{"formula": "gas-phase reaction H2O + cyclo[OSiH2OSiH2OSiH2OSiH2] → HOSiH2OSiH2OSiH2OSiH2OH", "case": "second reactant: a molecular model of a siloxane ring of four Si; surface modeled: silica", "xc": "ωB97X-D3(BJ)", "interatomic distance of the former H–O bond in the product [angstrom]": 2.02, "BO_Mayer(H–O) of the broken bond in the product": 0.03, "interatomic distance R(H-O) of the newly created bond in the product [angstrom]": 0.97, "product Mayer bond order for the newly created H–O bond": 0.92, "interatomic distance R(Si-O) of the newly created bond in the product [angstrom]": 1.66, "product Mayer bond order for the newly created Si–O bond": 1.12}
{"formula": "OH/H-terminated Si(100)-(2×1) (one of each per dimer, all OH on the same side of the dimer row)", "case": "reaction O-H* + SiMe3(NMe2) → O-SiMe3* + HNMe2 (SiMe3(NMe2) = (dimethylamino)trimethylsilane), surface cell area 1.18 nm²", "xc": "r²SCAN+rVV10", "remark": "not checked against measurements", "E(adsorbed products) − E(separated reactants) [eV]": -1.27, "reaction energy to the fully separated products, referenced to the separated reactants [eV]": -0.95, "reaction energy for desorption of the gaseous product [eV]": 0.32}